Crystal	Symmetry	Method	Result
Ga4In2O9	#165	DD-RSH-CAM with spin-orbit coupling	calculated DD-RSH-CAM direct–fundamental gap difference E_g,dir − E_g 0.06 eV
Sc2Ba3O5Se	#123	the study of doping limits (r²SCAN, against HSE06's band edges)	E_C − E_F at the n-type doping limit -0.41 eV; VBM-referenced Fermi energy at the hole-doping limit -0.02 eV